Calculated properties

Calculations on tetragonal IrCoAl2 in P4/mmm with MACE-MPA-0 (machine-learned potential) yield a cell volume per atom of 12.8 Å^3/atom.